Simulation summary

Within r2SCAN+rVV10, a surface W atom (bonded to 10 W, and to N of the adsorbate; 0.2 Å above the adsorbate-free surface's top heavy atom) beside intact adsorbed HfCp(NMe2)3 on bare W(110) (coverage 0.88 per nm²) (remark: partly dissociated, with a bond stretched by over 18%) is found to have a W-W bond length (min) of 2.74 Å, a d_max(W–W) of 3.25 Å and an interatomic distance of the W-N bond (substrate to adsorbate) of 2.21 Å.